Compound; Space group; Method; Single-crystal elastic constant C44 [GPa]
NbSiC2; R3m, #160; PET-MAD-S 1.6 (machine-learned potential); 67.02